## gaseous [(CuF)2]⁻, doublet, anion of: copper monofluoride dimer
ωB97X-D3(BJ) results
lowest Cu Hirshfeld atomic charge: -0.23 e
highest net charge on an individual copper atom from Hirshfeld population analysis: 0.17 e
lowest F Hirshfeld atomic charge: -0.53 e
highest net charge on an individual fluorine atom from Hirshfeld population analysis: -0.41 e
least positive Hirshfeld spin population of any copper atom: 0.06
max. Hirshfeld spin on any one Cu atom: 0.89